HSE06 + spin-orbit coupling gives BaSrAuP (barium strontium gold phosphide) (space group F-43m) a S (undoped, 600 K) of -261 μV/K and a S (undoped, 900 K) of -172 μV/K. r2SCAN + spin-orbit coupling predicts that CuAuS4 (space group P2/c) (remark: The undoped crystal's own electrons and holes change the coefficient by 10 μV/K or more up to 10¹⁸ per cm³ at 300 K, up to 10¹⁹ at 600 K and up to 10²⁰ at 900 K, and the second set's often at heavier doping and lower temperature too. Those values, of which some even have their sign reversed, hang on the gap, and on giving electrons and holes the same relaxation time. r2SCAN usually makes a gap too narrow. HSE06 gives these bands a gap of 0.71 eV) has a 300 K undoped thermopower along the axis of third-highest σ of 4 μV/K, a 600 K undoped thermopower along the axis of third-highest σ of 12 μV/K and a 900 K undoped thermopower along the axis of third-highest σ of 22 μV/K.